Computed values

| crystal | case | method | remark | Hf 4f7/2 core-level shift with respect to the substrate line [eV] |
|---|---|---|---|---|
| HfO2(-111) (monoclinic, hydroxylated, 2.3 terminal OH nm⁻² + 2.3 bridging OH nm⁻²) | surface Hf atom (bonded to 6 O, and to O of the adsorbate; 1.6 Å below the adsorbate-free surface's top heavy atom) beside the adsorbed product of the step O-H* + O-AlMe(OiPr)* → (O)2Al(OiPr)* + CH4 (earlier: AlMe2(OiPr) monomer binds at O-H and loses Me as CH4), coverage 0.76 per nm² | PBEsol ΔSCF on r2SCAN+rVV10 geometries | its lab check passed, but had no case like this; the product may have lower forms; less sure for a transition metal in a compound | 0.23 |